Q: What does r²SCAN give for Pr2CBr (P63/mmc)?
A: The reaction exothermicity with solid magnesium is 0.07 eV per atom.

Task: estimate the r²SCAN result for tetragonal CaCoN (P4₂/mmc).
Answer: density 4.20 g/cc, formation energy ΔEcp relative to the most competing phases -21 meV/atom and cohesive energy Ec 4.58 eV per atom

Q: What does r²SCAN give for tetragonal Ba₂SrAlO₄F (P4/nmm)?
A: The in-plane strain for the best match to the Si(001) substrate without symmetry breaking is 1.9 %, the minimal coincident interface area (MCIA) with Si(001) at 2% tolerance is 59 Å², the misfit strain ε on Si(001) (optimal simple match with symmetry preserved) is 1.9 % and the in-plane strain for the best simple epitaxial match to the silicon (001) substrate is 1.9 %.

Q: What does r²SCAN give for Sc2NBr (P63/mmc)?
A: The density is 4.77 g/cc, the formation energy ΔEcp relative to the most competing phases is 130 meV/atom, the cohesive energy Ec is 5.19 eV per atom and the density of states at the Fermi level is 0.27 per eV per atom.

Task: estimate the r²SCAN result for ZnTh(BO3)2 (P-4n2).
Answer: density 5.50 g/cc, formation energy ΔEcp relative to the most competing phases 57 meV/atom and cohesive energy Ec 6.53 eV per atom

Task: estimate the r²SCAN result for tetragonal Ba₂InO₃Br (P4/nmm).
Answer: misfit strain ε on Ge(001) (optimal simple match with symmetry preserved) 5.9 %

Q: What does r²SCAN give for rhombohedral Co₇Si₃ (R-3m)?
A: The max. atomic moment is 1.73 Bohr magnetons, the magnetization is 0.97 T, the abs(P(EF)) is 43 % and the lowest energy among non-FM spin configurations, referenced to FM is 58 meV per magnetic atom.

Q: What does r²SCAN give for orthorhombic manganese silicon nitride (MnSiN₂) (Pna2₁)?
A: The magnetization M is 0.00 μB per atom.

Task: estimate the r²SCAN result for monoclinic Co₅Si₂ (C2/m).
Answer: mean atomic volume 10.7 Å^3/atom

Task: estimate the r²SCAN result for BaMn2O3 (Immm).
Answer: density 5.85 g/cc, formation energy ΔEcp relative to the most competing phases 9 meV/atom and cohesive energy Ec 5.08 eV per atom

Task: estimate the r²SCAN+U result for CrMoO3 (R-3).
Answer: magnetization M 0.00 μB per atom

Task: estimate the r²SCAN+U result for Ag2FeF6 (P42/m).
Answer: ΔEf -1.85 eV per atom